Calculations on substitutional Pt (W site) at the 1/2⟨111⟩ dislocation of screw character in W (space group Im3̄m) (1/2⟨111⟩ dislocation, line along ⟨111⟩, one defect every 8.2 Å along the dislocation) with GGA-PBEsol yield a distance between Pt and its closest neighboring atom in the bulk of 2.76 Å and a Lowdin charge of Pt, bulk of 0.41 e. With GGA-PBEsol, we obtain for Pt on Mo's site at the 1/2⟨111⟩ screw dislocation in Mo (space group Im-3m) (Burgers vector 1/2⟨111⟩, line along ⟨111⟩, one defect per 8.1 Å of line) a Pt nearest-neighbour distance at the dislocation core of 2.67 Å, a net charge of Pt at the dislocation core from Löwdin population analysis of 0.32 e, a distance of the lowest-energy site from the dislocation core centre of 1.7 Å and an excess Voronoi volume of its most stable site in the clean dislocation core of 3.3 %. With r2SCAN meta-GGA, we obtain for Pt substituting for Si at the 90° Shockley partial in Si (space group Fd3̄m) (Burgers vector 1/6⟨112⟩, line along ⟨110⟩, glide plane (111), core structure: glide set, with the double-period reconstruction, one defect per 15.4 Å of line) a distance between Pt and its closest neighboring atom at the core, charge 0 of 2.32 Å, a Löwdin atomic charge of Pt at the dislocation core (defect charge state 0) of 0.38 e, a core-centre distance of the minimum-energy site, charge 0 of 2.6 Å and a percentage excess in Voronoi volume, in the pristine core, at its preferred site in charge state 0 of 3.5 %.